First-principles data

r2SCAN meta-GGA run on Ta substitutional for W at the C11b WSi2 (211) twin boundary, one solute per 0.85 nm² of GB, occupying the most loosely packed W site (remark: not checked against measurements) finished: segregation energy relative to a substitutional site in bulk WSi2 (negative = favorable segregation) = -0.29 eV
DFT (PBEsol) run on W-site Al substitution at the coincidence interface joining tetragonal WSi2(110) to Si-terminated 3C-SiC(111), one solute per 0.71 nm² of interface, lattice-matched at 4:9 surface cells with a 0.2° twist, mismatch strain of -1.7% and -2.5% taken up by SiC (remark: not checked against measurements; an idealized interface, with no sites tried inside the SiC) finished: energy of the solute at its most stable segregation site minus that on a substitutional site in bulk WSi2 = -1.84 eV